DFT results

With r2SCAN+rVV10, we obtain for the reaction Ru(dmbd)(CO)3 → Ru(CO)3* + dmbd* (Ru(dmbd)(CO)3 = tricarbonyl(2,3-dimethylbutadiene)ruthenium) at a full inhibitor layer of 3-hexyne (bound by hexyne → C6H9* + ½ H2; 2.7 per nm²), less one molecule per cell, on bare Cu(111) (1.48 nm² cell) (remark: not checked against measurements; an unconfirmed saddle; the inhibitors move aside, over an unknown barrier) an ETS relative to the separated reactants of 0.26 eV and an activation energy Ea referenced to the adsorbed state of 1.14 eV. With ωB97M-V//r2SCAN+rVV10, we obtain for the reaction Ru(tmm)(CO)3 → Ru(tmm)(CO)2* + CO (Ru(tmm)(CO)3 = tricarbonyl(trimethylenemethane)ruthenium) at a full inhibitor layer of (dimethylamino)trimethylsilane (bound by SiMe3(NMe2) + H* → SiC3H9* + C2H7N; 2.0 per nm²) on β-Si3N4(0001) with 6.0 OH and 6.0 NH per nm² (1.50 nm² cell) (remark: not checked against measurements; a higher saddle may lie on the way; an unconfirmed saddle; the slab has a lower form) an ETS relative to the separated reactants of 2.11 eV, an activation energy Ea referenced to the adsorbed state of 2.59 eV and a transition-state destabilization by the inhibitor (positive if raised), inhibited minus uninhibited surface at their respective best sites of 1.07 eV. Calculations on the reaction Hf(OtBu)4 → Hf(OtBu)3* + OtBu* (Hf(OtBu)4 = tetrakis(tert-butoxo)hafnium) at a full inhibitor layer of butylphosphonic acid (bound by BuPO3H2 → PC4H10O3* + ½ H2; 5.4 per nm²), less one molecule per cell, on clean (110) facet of W (A = 1.48 nm² per cell) with rev-vdW-DF2//r2SCAN+rVV10 (remark: not checked against measurements; a surface atom is drawn up, over an unknown barrier; from a constrained structure, not a true saddle; the inhibitors move aside, over an unknown barrier; the reference layer relaxed to a lower form) yield an ETS relative to the separated reactants of 10.12 eV, an activation energy Ea referenced to the adsorbed state of 10.80 eV and a transition-state destabilization by the inhibitor (positive if raised), inhibited minus uninhibited surface at their respective best sites of 12.36 eV. Calculations on the reaction O-[C4H12NSi]* + Hf(NEtMe)4 → O-Hf(NEtMe)3* + [C4H12NSi]NEtMe (Hf(NEtMe)4 = tetrakis(ethylmethylamido)hafnium) at a full inhibitor layer of bis(dimethylamino)dimethylsilane (bound by SiMe2(NMe2)2 + H* → SiC4H12N* + C2H7N; 1.7 per nm²), less one molecule per cell, on amorphous HfO2 with 6.7 OH per nm² (1.19 nm² cell) with rev-vdW-DF2//r2SCAN+rVV10 (remark: not checked against measurements; from a constrained structure, not a true saddle; one patch of a glass that a learned potential made) yield an ETS relative to the separated reactants of 0.08 eV. With optB88-vdW//r2SCAN+rVV10, we obtain for the reaction O-[C2H6ClSi]* + Ru(EtCp)2 → O-Ru(EtCp)* + [C2H6ClSi]EtCp (Ru(EtCp)2 = bis(ethylcyclopentadienyl)ruthenium) at a full inhibitor layer of dichlorodimethylsilane (bound by SiMe2Cl2 + H* → SiC2H6Cl* + HCl; 2.8 per nm²), less one molecule per cell, on OH-terminated amorphous SiO₂ (4.1 OH nm⁻²) (A = 1.45 nm² per cell) (remark: not checked against measurements; from a constrained structure, not a true saddle; one patch of a glass that a learned potential made; the slab has a lower form) an ETS relative to the separated reactants of 1.79 eV and an activation energy Ea referenced to the adsorbed state of 2.94 eV. With HSE06-D3(BJ)//r2SCAN+rVV10, we obtain for the reaction Hf(NMe2)4 → Hf(NMe2)3* + NMe2* (Hf(NMe2)4 = tetrakis(dimethylamido)hafnium) on OH-terminated amorphous InGaZnO₄ (6.9 OH nm⁻²) (A = 1.16 nm² per cell) (remark: r2SCAN+rVV10 missed its lab check on barriers; crowded by its periodic images; one patch of a glass that a learned potential made; the saddle may be that of another motion; the slab has a lower form) an ETS relative to the separated reactants of -1.77 eV. Calculations on the reaction AcOH → C2H3O* + O* + H* (in which further bonds part too; AcOH = acetic acid) on clean (110) facet of Mo (A = 1.12 nm² per cell) with rev-vdW-DF2//r2SCAN+rVV10 (remark: r2SCAN+rVV10 missed its lab check on barriers) yield an ETS relative to the separated reactants of -1.21 eV. With rev-vdW-DF2//r2SCAN+rVV10, we obtain for the reaction Ru(dmbd)(CO)3 → C9H9O3Ru* + H* (by C-H scission; Ru(dmbd)(CO)3 = tricarbonyl(2,3-dimethylbutadiene)ruthenium) at a full inhibitor layer of acetic acid (bound by AcOH → C2H3O2* + ½ H2; 7.6 per nm²) on clean (0001) facet of Ru (A = 1.57 nm² per cell) (remark: not checked against measurements; from a constrained structure, not a true saddle; the inhibitors move aside, over an unknown barrier) an ETS relative to the separated reactants of 5.04 eV, an activation energy Ea referenced to the adsorbed state of 5.40 eV and a transition-state destabilization by the inhibitor (positive if raised), inhibited minus uninhibited surface at their respective best sites of 8.22 eV. Calculations on the reaction Ti-O + H2O → Ti-OH + H-O of one molecule with one Ti-O bond in amorphous SrTiO3 (mean over 3 typical bonds) with PBE0-D3(BJ) on r2SCAN+rVV10 geometries (remark: barely checked against measurements; a learned potential made the glass; probably about 0.2 eV too low, to judge by coupled cluster on molecules; the search is unsure in glasses with a metal; at some sites the attacked bond doesn't fully break; at some sites a higher saddle may lie on the way) yield a reaction barrier measured from the free molecule and the empty glass of 0.63 eV. Calculations on the reaction Si-O + HBr → Si-Br + H-O of one molecule with one Si-O bond in organosilicate glass (SiCOH) with one methyl group to each Si (modelled as Si22C22O33H66) (lowest found in a search over such bonds) with r2SCAN on r2SCAN+rVV10 geometries (remark: barely checked against measurements; the glass is a bond-switching model; probably about 0.2 eV too low, to judge by coupled cluster on molecules) yield a reaction barrier measured from the free molecule and the empty glass of 1.04 eV. Calculations on the reaction O-H* + HfCl4 → O-HfCl3* + HCl at a full inhibitor layer of acetylacetone (enol) (bound by Hacac + OH* → C5H7O2* + H2O; 3.1 per nm²) on amorphous Ta2O5 with 4.7 OH per nm² (1.27 nm² cell) with HSE06-D3(BJ)//r2SCAN+rVV10 (remark: not checked against measurements; one patch of a glass that a learned potential made; the slab has a lower form) yield an ETS relative to the separated reactants of -1.14 eV, an activation energy Ea referenced to the adsorbed state of 0.73 eV, a transition-state destabilization by the inhibitor (positive if raised), inhibited minus uninhibited surface at their respective best sites of 0.42 eV, a ΔE_rxn (separated reactants → adsorbed products) of -1.91 eV and a reaction energy to the fully separated products, referenced to the separated reactants of -1.52 eV. Calculations on the reaction [C2F3O2]* + Ru(tmm)(CO)3 → [C2F3O2]Ru(tmm)(CO)2* + CO (Ru(tmm)(CO)3 = tricarbonyl(trimethylenemethane)ruthenium) at a full inhibitor layer of CF3COOH (bound by CF3COOH → C2O2F3* + ½ H2; 5.6 per nm²), less one molecule per cell, on clean TiN(100) surface (A = 1.78 nm² per cell) with rev-vdW-DF2//r2SCAN+rVV10 (remark: not checked against measurements; from a constrained structure, not a true saddle) yield an ETS relative to the separated reactants of 5.09 eV. With HSE06-D3(BJ)//r2SCAN+rVV10, we obtain for the reaction O-H* + AlMe2(OiPr) → O-AlMe(OiPr)* + CH4 (AlMe2(OiPr) = isopropoxodimethylaluminium) at a full inhibitor layer of acetylacetone (enol) (bound by Hacac + OH* → C5H7O2* + H2O; 3.6 per nm²), less one molecule per cell, on amorphous Al2O3 with 7.2 OH per nm² (1.11 nm² cell) (remark: not checked against measurements; one patch of a glass that a learned potential made; the slab has a lower form) an ETS relative to the separated reactants of -0.31 eV, an activation energy Ea referenced to the adsorbed state of 1.03 eV, a transition-state destabilization by the inhibitor (positive if raised), inhibited minus uninhibited surface at their respective best sites of 1.57 eV, a ΔE_rxn (separated reactants → adsorbed products) of -1.43 eV and a reaction energy to the fully separated products, referenced to the separated reactants of -1.45 eV. Calculations on the reaction Si-O + H2O → Si-OH + H-O of one molecule with one Si-O bond in borosilicate glass with an atomic ratio B:Si = 4:15 (modeled as Si₃₀B₈O₇₂) (at one 1.63 Å bond picked for a low transition state and for a low product, with the attacked Si bonded to 4 O, and the leaving O to 1 B and 1 Si at an angle of 137° to the bond) with PBE0-D3(BJ) on r2SCAN+rVV10 geometries (remark: barely checked against measurements; the glass is a bond-switching model; probably about 0.2 eV too low, to judge by coupled cluster on molecules) yield a reaction barrier measured from the free molecule and the empty glass of 0.46 eV and an activation energy relative to the molecule's lowest-energy state next to the bond of 0.55 eV. With r2SCAN+rVV10, we obtain for the reaction Hf-O + H2O → Hf-OH + H-O of one molecule with one Hf-O bond in amorphous Hf₂Si₂O₅N₂ network (typical-bond average, N = 3) (remark: barely checked against measurements; a learned potential made the glass; probably about 0.2 eV too low, to judge by coupled cluster on molecules; the search is unsure in glasses with a metal; many such bonds gave no path; at some sites the attacked bond doesn't fully break; a higher saddle may lie on the way; at some sites a higher saddle may lie on the way) a reaction barrier measured from the free molecule and the empty glass of 0.99 eV. Calculations on the reaction Si-CH3 + CH3OH → Si-OCH3 + CH4 of one molecule with one Si-CH3 bond in hydrogenated a-SiCN containing 39 atom % H (Si₃₆N₂₂C₂₈H₅₄ supercell) (for one typical 1.87 Å bond joining the target Si (neighbors: 1 H, 3 C) to the leaving C (neighbors: 3 H, 1 Si, angles to this bond 105°, 113° and 114°)) with PBE0-D3(BJ) on r2SCAN+rVV10 geometries (remark: barely checked against measurements; the glass is a bond-switching model; probably about 0.2 eV too low, to judge by coupled cluster on molecules) yield a reaction barrier measured from the free molecule and the empty glass of 1.97 eV and an activation energy relative to the molecule's lowest-energy state next to the bond of 2.63 eV.